CaTlO6I (P312) (on the lattice of BaTlO6I) was studied in HSE06, where its computed band gap Eg equals 2.83 eV.
CsKAuSb (P2_1/m, monoclinic) (P = 2 GPa) was studied in PBEsol, where its atomic volume equals 33.0 Å³ per atom.